Formula & Space group & Method & Result \\
\hline
orthorhombic Y6CoIr & Pmc21, orthorhombic & r2SCAN & mean Y Bader volume 23.1 Å3; mean Co Bader volume 35.7 Å3; mean Ir Bader volume 40.7 Å3 \\
monoclinic Cs2RbLaBr6 & P21/c, monoclinic & r²SCAN+rVV10 & occupied La 4f band center relative to the valence band maximum -0.37 eV; number of electrons in occupied 4p states per Br atom 5.6; occupied Br 4p band center relative to the valence band maximum -0.62 eV \\
monoclinic Na3In2RhO6 & C2/m, monoclinic & HSE06 & theoretical band gap 3.21 eV \\
monoclinic CuAl2Te3I & Cm, monoclinic & HSE06 & theoretical band gap 2.04 eV \\
orthorhombic MnSeI & Pmmn, orthorhombic & r²SCAN+rVV10 & d_NN(Mn–Se) 2.56 Å; d_NN(Mn–I) 2.74 Å \\
monoclinic calcium magnesium disilicate & C2/c, monoclinic & r²SCAN with spin–orbit coupling & VB spin splitting 0.00 meV; linear-in-k valence-band spin-splitting parameter 0.00 eV Å; spin splitting Δ_CB 0.00 meV; k-linear conduction-band spin-splitting coefficient 0.00 eV Å \\
tetragonal CoPd6Au & P4/mmm, tetragonal & r2SCAN & optical absorption per unit volume of a small spherical particle in water between 400 and 700 nm 16 μm²/μm³; optical absorption per unit volume of a small spherical particle in water between 700 and 1350 nm 3.4 μm²/μm³ \\
trigonal CaLaNi2As2 & P-3m1, trigonal & r2SCAN & resistivity × MFP, worst axis 966 ×10⁻¹⁶ Ω m² \\